Na3K2CsCl6 (C2/m) was studied in r2SCAN+rVV10, where its conduction-band effective mass along b equals 0.42 m_e, its effective mass of conduction electrons along a direction inclined 8° to the reciprocal lattice vector a* equals 0.44 m_e and its me* (8° from [001]) equals 0.45 m_e. Within r²SCAN, Zn4Zr3 (I4/mmm) is found to have a L* of 77, a CIELAB a* (+ red, − green) of -1, a CIELAB b* (+ yellow, − blue) of 1 and a chroma in the CIE L*a*b* colour space of 2.